Computed values

As$_2$CaRu$_2$ (I4/mmm)
functional: PBEsol
bulk resistivity at room temperature: 20.4 μΩ-cm